DFT results

Calculations on Ce$_{2}$PmHoN$_{4}$ (P2/m) with r²SCAN yield a nearest neighbours (Ce–N) of 2.48 Å, a nearest neighbours (Ho–N) of 2.48 Å and a nearest neighbours (Pm–N) of 2.54 Å.